Calculated properties

HSE06 predicts that a gallium vacancy near the interface of an Al$_{2}$O$_{3}$ layer on the Ga-terminated GaAs(001) surface (9.0 Å into the GaAs from interface 2, the lower cation-terminated (001) face of GaAs against Al2O3, at a site bonded to 4 As) (remark: one site in one model; the defect moves or rebonds away from this site; this method missed its lab check) has a 69Ga isotropic hyperfine interaction at the main spin-bearing atom, charge state 0 of 2251.4 MHz.
HSE06 predicts that an N vacancy with 2 H atoms added near the interface between Si$_{3}$N$_{4}$ and the polar faces of Al$_{0.25}$Ga$_{0.75}$N (1.4 Å from interface 1 on the Al$_{0.25}$Ga$_{0.75}$N side, metal-face Al$_{0.25}$Ga$_{0.75}$N(0001) in contact with Si$_{3}$N$_{4}$) (remark: one site in one model; the passivant doesn't stay bonded at the defect; its depth differs with its charge; this method missed its lab check) has a 69Ga isotropic hyperfine interaction at the main spin-bearing atom, charge state +2 of 2041.8 MHz.
HSE06 predicts that arsenic vacancy near the HfO$_{2}$/GaAs(110) interface (0.9 Å deep in GaAs, measured from interface 1 (upper (110) face of GaAs against HfO$_{2}$), 3 Ga + 1 Hf neighbours) (remark: one site in one model; this method missed its lab check) has a 69Ga isotropic hyperfine interaction at the main spin-bearing atom, charge state +2 of 1458.5 MHz.
HSE06 predicts that the oxygen-vacancy–chlorine complex near the interface of SiO$_{2}$-capped polar GaN (0.7 Å from the Ga-face GaN (0001) interface (interface 1) into the amorphous SiO$_{2}$) (remark: one site in one model; this method missed its lab check) has a 69Ga isotropic hyperfine interaction at the main spin-bearing atom, charge state 0 of 3321.0 MHz.